DFT results

Q: What does r²SCAN give for P on the Si site (next to 2 C) in Si4C [I41/amd] (on 1 of 40 sublattice sites)?
A: The energy of substitution is 0.68 eV.

Q: What does PET-MAD-S 1.6 (machine-learned potential) give for Ge on the Al site in Cu2ZnAlSe4 [I-42m] (on 1 of 4 sublattice sites)?
A: The energy of substitution is 1.54 eV.

Q: What does r²SCAN give for S on the Te site (site 2 of 2) in Pd13Te3 [Fd-3m] (on 1 of 6 sublattice sites)?
A: The energy of substitution is 0.81 eV.

Task: estimate the r²SCAN result for Na on the In site in wolframite indium niobate (on 1 of 4 sublattice sites) (remark: doubtful).
Answer: energy of substitution 4.56 eV

Task: estimate the HSE result for Cl on the Se site in chalcopyrite copper indium diselenide (on 1 of 16 sublattice sites) (remark: doubtful: it includes the strain energy of another functional's geometry).
Answer: energy of substitution 1.05 eV

Task: estimate the PET-OMat-S (machine-learned potential) result for W on the Mo site in Hf2MoFe3 [R-3m] (on 1 of 4 sublattice sites) (remark: not the ground state).
Answer: energy of substitution -0.02 eV

Q: What does vdW-DF2 give for Ga substituting for Si in Ag3SiTe4 [I-42m] (1 in 5) (remark: doubtful: it includes the strain energy of another functional's geometry)?
A: The energy of substitution is -0.54 eV.

Q: What does PET-MAD-S 1.6 (machine-learned potential) give for P substituting for N in ZrWN [P4/nmm] (1 in 8)?
A: The energy of substitution is 2.02 eV.

Task: estimate the r2SCAN+D3(BJ) result for Bi on the Se site (site 2 of 3) in ordered HfSe1.5Te0.5 [Pm] (on 1 of 12 sublattice sites).
Answer: energy of substitution 2.93 eV

Task: estimate the BEEF-vdW result for Si on the Ge site (site 3 of 3) in Sr2Pt3ZnGe4 [C222] (on 1 of 12 sublattice sites) (remark: doubtful: it includes the strain energy of another functional's geometry).
Answer: energy of substitution -0.19 eV

Task: estimate the rVV10 result for Li on the Nb site in 1T-niobium disulfide [P-3m1] (on 1 of 9 sublattice sites).
Answer: energy of substitution 0.97 eV

Task: estimate the GGA-PBEsol result for S substituting for O (next to 1 Bi and 2 Ga) in GaBiO4 [Cmmm] (1 in 16) (remark: doubtful: two programs disagree under PBEsol).
Answer: energy of substitution 2.85 eV

Q: What does DFT-LDA give for Fe on the Ga site in 2H beta-gallium selenide (on 1 of 16 sublattice sites) (remark: doubtful: it includes the strain energy of another functional's geometry)?
A: The energy of substitution is 2.43 eV.

Task: estimate the GGA-PBEsol result for S on the O site (site 1 of 3) in FeSeO3F [P21/c] (on 1 of 24 sublattice sites) (remark: not the ground state; doubtful: the cell isn't fully relaxed).
Answer: energy of substitution 2.47 eV

Task: estimate the GGA-PBEsol result for Bi on the As site in Li4SrAs2 [R-3m] (on 1 of 14 sublattice sites).
Answer: energy of substitution 0.86 eV

Q: What does r2SCAN+rVV10 give for Pd on the Ni site in SrNi2Al9 [P6/mmm] (on 1 of 12 sublattice sites)?
A: The energy of substitution is 0.06 eV.

Task: estimate the AM05 result for Pt on the Ge site (site 2 of 3) in IrGe4 [P3121] (on 1 of 24 sublattice sites) (remark: doubtful: it includes the strain energy of another functional's geometry).
Answer: energy of substitution 0.36 eV

Q: What does r2SCAN+rVV10 give for In substituting for Pb (site 2 of 4) in Pb8STe7 [P-1] (1 in 16)?
A: The energy of substitution is 0.49 eV.

Task: estimate the r²SCAN result for Sc on the Fe site (next to 4 Fe and 4 Ge) in Fe2CoGe [F-43m] (on 1 of 16 sublattice sites).
Answer: energy of substitution 0.00 eV

Q: What does r²SCAN give for Ti on the Ga site in gallium(III) telluride [I41md] (on 1 of 12 sublattice sites) (remark: doubtful: the run may have ended in a false, metastable or unconverged electronic or spin state)?
A: The energy of substitution is -0.06 eV.

Task: estimate the PET-OMat-S (machine-learned potential) result for As on the Si site in CaRhSi [P4/nmm] (on 1 of 8 sublattice sites).
Answer: energy of substitution 0.00 eV

Task: estimate the GGA-PBEsol result for S on the P site (site 4 of 5) in B6P5Sb [Cm] (on 1 of 10 sublattice sites).
Answer: energy of substitution 1.48 eV

Q: What does r²SCAN give for Se on the O site (next to 1 Ge and 1 Hf) in Sr3HfGe2O9 [P-3m1] (on 1 of 27 sublattice sites)?
A: The energy of substitution is 5.99 eV.

Q: What does PET-OMat-S+D3(BJ) (machine-learned potential) give for P on the S site (site 3 of 4) in WSnS4 [P-3m1] (on 1 of 24 sublattice sites)?
A: The energy of substitution is 1.45 eV.

Task: estimate the rev-vdW-DF2 result for Br on the Se site in Hf6CoSe2 [P31m] (on 1 of 6 sublattice sites) (remark: doubtful: it includes the strain energy of another functional's geometry).
Answer: energy of substitution 2.07 eV

Q: What does r²SCAN give for Te on the S site (site 2 of 4) in Mg2Cd3S4Se [Imm2] (on 1 of 20 sublattice sites)?
A: The energy of substitution is 0.77 eV.

Q: What does r²SCAN give for Zn on the In site (4-fold site) in In2CuAu3Sn3 [P3m1] (on 1 of 8 sublattice sites) (remark: doubtful)?
A: The energy of substitution is 0.17 eV.

Task: estimate the GGA-PBEsol result for O on the N site (next to 4 Hf and 2 W) in HfW3N2 [P4mm] (on 1 of 8 sublattice sites).
Answer: energy of substitution -1.24 eV

Task: estimate the PET-OMat-S (machine-learned potential) result for Zn substituting for Sn in Ti2Sn [P63/mmc] (1 in 12).
Answer: energy of substitution 0.62 eV

Q: What does PET-OMat-S (machine-learned potential) give for Sn substituting for In in CdIn2Se4 [I41/amd] (1 in 8)?
A: The energy of substitution is 0.63 eV.

Task: estimate the r2SCAN+SOC result for Mg on the Hf site (15-fold site) in Hf5Ge3 [P63/mcm] (on 1 of 20 sublattice sites) (remark: doubtful: it includes the strain energy of another functional's geometry).
Answer: energy of substitution 1.09 eV

Task: estimate the PET-MAD-S 1.6 (machine-learned potential) result for Bi on the Ti site in r-TiAl2 (on 1 of 8 sublattice sites).
Answer: energy of substitution 3.52 eV